Ti₄HfN₄ [#87], neutral vacant titanium site (Va_Ti), periodic cell with 36 atoms
functional: HSE06
density of states within about 0.4 eV of the Fermi energy: 0.306 states/eV per atom

Pt₂RhTi₃ [#123]
functional: PBEsol
computed energy band gap: 0.00 eV

FeCo4Al5 [P4/mmm], neutral Fe vacancy, 40-atom cell, from the pure elements
functional: r2SCAN
remark: doubtful
energy of formation: 0.36 eV

MgZn2P2 [P-3m1]
functional: HSE06
computed energy band gap: 1.19 eV

PdY₂Ca [#123], (110) facet, 5.0 Å thick layer
functional: PBEsol
surface energy σ: 0.80 J/m2

Ca₅Ge₃ [#140], substitutional arsenic impurity at the germanium site (As_Ge) (9-fold site), 1/12 substitution
functional: TM
remark: doubtful: it includes the strain energy of another functional's geometry
substitution energy: -1.26 eV

CoNa₂S₂ [#72], substitutional arsenic impurity at the sulfur site (As_S), 1/12 substitution
functional: PBEsol
density of states within about 0.4 eV of the Fermi energy: 0.625 states/eV per atom
spin polarization ratio near the Fermi energy: -30.88 %
net spin magnetic moment per cell: 12.38 μ_B
maximum local spin moment: 2.058 μ_B

Fe₆MnGe₆ [#191]
functional: PBEsol+DMFT
largest local d moment surviving at long times in the paramagnet: 3.471 μ_B
maximum instantaneous local moment of a d shell: 3.628 μ_B